[r2SCAN-D4//ωB97X-D3(BJ)] dissociative electron ionisation of an isolated WOF₂ molecule into WF₂⁺, atomic oxygen and 2 outgoing electrons (remark: not checked against measurements): reaction threshold energy from thermochemistry at 0 K = 16.04 eV
[ωB97M-V//ωB97X-D3(BJ)] gas-phase dissociative electron attachment e⁻ + Te(NMe2)(OH) → Te(OH) + NMe2⁻ (remark: not checked against measurements): reaction threshold energy from thermochemistry at 0 K = 1.47 eV
[PBE0-D3(BJ) on r2SCAN+rVV10 geometries] amorphous hydrogenated silicon with 10 at.% hydrogen content (simulated as H₁₂Si₁₀₈), reaction Si-H + H2O → Si-OH + H2 of one molecule with one Si-H bond, at one 1.5 Å bond picked for a low transition state, with the attacked Si bonded to H at 1.50, Si at 2.32, Si at 2.37 and Si at 2.38 Å, and the leaving H to 1 Si (remark: barely checked against measurements; a learned potential made the glass; other bonds change too; probably about 0.2 eV too low, to judge by coupled cluster on molecules; includes the molecule's move from another atom, where it may react more easily): activation energy relative to the molecule's lowest-energy state next to the bond = 2.10 eV
[RPBE//rev-vdW-DF2] the reaction COOH* → CO* + OH* on N/Ti-terminated TiN(100) (remark: not checked against measurements): ΔE of reaction with adsorbates at infinite separation = -0.51 eV